DFT results

iridium silicide (IrSi) [Pnma], Rh solute, chemical potentials bounded by the elemental phases or spontaneous vacancy formation, competing compounds not considered
functional: RPBE on r2SCAN geometries
remark: not checked against measurements
Ir-rich equilibrium activation enthalpy of interstitial diffusion, with its most stable site as the zero of energy: 3.46 eV
Si-rich equilibrium activation enthalpy of interstitial diffusion, with its most stable site as the zero of energy: 4.79 eV